Calculated properties

Task: estimate the r2SCAN+rVV10 result for a loss peak (mostly the antisymmetric N-H stretch of NH2 bonded to Si) in the infrared difference spectrum (after less before, reacting groups only, field normal to the surface, 20 cm-1 line width) of the step N-H* + MoO2Cl2 → N-MoO2Cl* + HCl on Si(100)-(2×1) with coadsorbed NH2 and H (one pair per dimer, all NH2 along one edge of the dimer row) (cell covering 1.2 square nanometres) (remark: not checked against measurements; this method's intensities are noisy on Si and Ge, and weak ones by twofold or more; the product may have lower forms).
Answer: magnitude of the negative IR difference peak per cell, as the intensity of one line of equal height 2.1 km/mol

Q: What does r2SCAN+rVV10 give for a loss peak (mostly the O-H stretch of hydrogen-bonded OH bonded to Si; the higher in wavenumber of 2 such) in the infrared difference spectrum (after less before, reacting groups only, field normal to the surface, 20 cm-1 line width) of the step Hf-O-H* + SiCl4 → Hf-O-SiCl3* + HCl (earlier: HfCl4 binds at O-H and loses Cl as HCl, then H2O replaces the grafted group's Cl with OH, releasing HCl (three times)) on OH-terminated α-cristobalite SiO2(101) with 4.9 single Si-OH groups per nm² (cell covering 1.6 square nanometres) (remark: not checked against measurements; the product may have lower forms)?
A: The magnitude of the negative IR difference peak per cell, as the intensity of one line of equal height is 380 km/mol.